{"formula": "RhAl", "sg": "Pm-3m", "case": "Mg migration by the vacancy mechanism, on Al's site, paired with a vacancy of Al", "xc": "optB86b-vdW on r2SCAN geometries", "remark": "not checked against measurements", "vacancy–solute binding energy, positive for attraction [eV]": -0.08}
{"formula": "Si dangling bond (three C back-bonds) near the nitrided SiO₂/4H-SiC(0001) and (000-1) interfaces", "case": "0.7 Å into the 4H-SiC from interface 1, the Si face, (0001), of 4H-SiC against nitrided SiO2, total charge 0, reaction: Si-H → H in one of that atom's back bonds", "xc": "HISS + transition-state theory with a kT/h prefactor", "remark": "one path at one site in one model; the same calculation in HSE06 missed its lab check", "log10 of the forward rate constant (s⁻¹) from the ZPE-corrected barrier at 125 °C": -31.8, "log10 of the forward rate constant (s⁻¹) from the ZPE-corrected barrier at 400 °C": -13.3}